Simulation summary

| Compound | Space group | System | Method | Remark | Isotope shift of the harmonic wavenumber (¹⁵N in place of ¹⁴N at an N 2.19 Å from the defect's Na) [cm-1] |
|---|---|---|---|---|---|
| wurtzite GaN | P6_3mc | Na incorporated on the Ga sublattice, charge 0, Cs but nearly C3v symmetry, local vibrational mode: the highest of 4, mainly a stretch of N-Na, in a phonon gap | r2SCAN | its lab check passed, but had no case like this; a nearby empty level may soften the modes too much | -9.8 |